compound	symmetry	theory	density of states within about 0.2 eV of the Fermi level [states/eV per atom]
ZnAu5Sr	I-4m2	r2SCAN	0.353
Nb4B2SnAs	P-6m2	r2SCAN	0.380